First-principles data

We ran PET-MAD-S 1.6+D3(BJ) (machine-learned potential) on Rb2CsScF6 [I4/m] (+2.4% biaxial strain in the (110) plane) and found that its strain energy E_s is 4.740 meV per atom and its average in-plane normal stress (+ tensile, − compressive) is 1.534 GPa. We ran PBE on Ga1 N2 Sc1 [#156] (+2% (112̄0) biaxial strain, out-of-plane dimension fixed) and found that its ε_s is 14. When Co1 Mn1 Sc1 [#74] is calculated with LDA (remark: not the ground state), the N(E) within ~0.2 eV of E_F is 1.093 states/eV per atom, the spin polarization near the Fermi level is 12.29 % and the maximum atom-resolved spin moment is 0.618 μ_B. When Ti4V3N7 [C2/m] is calculated with PET-OMAD-S (machine-learned potential), the ΔE_f is -1.6 eV per atom.